Q: What does PBEsol give for ordered CuCoCl3I0.5Br0.5 [P1] (remark: doubtful)?
A: The atomic volume is 26.2 Å³/atom.

Task: estimate the r2SCAN+D3(BJ)-ATM result for a neutral In antisite on the Al site (next to 4 As) in ordered In0.4Al0.6P0.2As0.8 [I-4m2] (vs. pure elements, 30 atoms/cell) (remark: doubtful: it includes the strain energy of another functional's geometry).
Answer: E_form 0.48 eV

Task: estimate the LDA result for In substituting for Zn in BaZn3P3 [Pm-3n] (1 in 12) (remark: doubtful: it includes the strain energy of another functional's geometry).
Answer: energy of substitution 0.42 eV

Q: What does rVV10 give for a neutral Sn-site vacancy (site 2 of 2) in TiSn2PtSe8 [P1] (vs. pure elements, 24 atoms/cell)?
A: The E_form is 1.89 eV.

Task: estimate the rev-vdW-DF2 result for the Li2O (001) surface [Pnma] (film thickness 5.8 Å) (remark: doubtful: it includes the strain energy of another functional's geometry).
Answer: surface energy σ 0.72 J m-2

Q: What does PET-MAD-S 1.6 (machine-learned potential) give for the (110) surface of Pb6S5 [C2/m] (11.8 Å film)?
A: The surface energy σ is 0.19 J m-2.

Task: estimate the r2SCAN result for La8PtAs3Te4 [R-3m].
Answer: electronic density of states near the Fermi level (within about 0.4 eV) 0.607 states/eV per atom

Task: estimate the BLYP result for a neutral Al-on-Nb antisite in SrNbIr2Al [I-4m2] (25-atom cell, from the pure elements) (remark: doubtful: it includes the strain energy of another functional's geometry).
Answer: E_form -0.99 eV

Q: What does HSE06 give for the (010) surface of Ba2HgO2Br2 [C2/m] (10.6 Å film)?
A: The theoretical Eg (direct) is 4.386 eV.

Task: estimate the rev-vdW-DF2 result for a neutral Ca antisite on the Cd site in Cs2CaCd2O4 [C2/m] (27-atom simulation cell).
Answer: theoretical widest gap in the density of states around EF 1.484 eV and theoretical highest occupied to lowest unoccupied eigenvalue gap 1.484 eV

Q: What does SevenNet-l3i5 (machine-learned potential) give for a neutral C-site vacancy (site 3 of 4) in ordered Sn0.125Si0.875C [C2] (vs. pure elements, 48 atoms/cell)?
A: The E_form is 2.90 eV.

Task: estimate the PET-OMAD-S (machine-learned potential) result for Pd3AuSn2Sb6 [R-3].
Answer: lowest Γ-point phonon frequency excluding acoustic modes (imaginary reported as negative) 48.13 1/cm

Q: What does SCAN+rVV10 give for a thin film exposing the (001) face of SrPd5Bi2 (with a thickness of about 12 Å, orientation given in the ordered crystal's own axes)?
A: The work function φ is 4.49 eV.

Q: What does GW (G₀W₀@r2SCAN) give for Se on the S site (next to 3 Cu and 1 Si) in Cu2SiS3 [Cm] (substitution level 1/18)?
A: The theoretical widest gap in the density of states around EF is 1.847 eV and the theoretical highest occupied to lowest unoccupied eigenvalue gap is 1.847 eV.
Experimentally, undoped Cu2SiS3 (phase not stated) has a band gap of 2.56 eV.

Task: estimate the TM result for O substituting for N in V4CP2N [P-3m1] (1 in 4) (remark: doubtful: it includes the strain energy of another functional's geometry).
Answer: energy of substitution -0.86 eV

Task: estimate the r2SCAN result for Cd on the Ga site (next to 12 Fe and 2 Ga) in Fe13Ga3 [Amm2] (substitution level 1/6).
Answer: energy of substitution 1.63 eV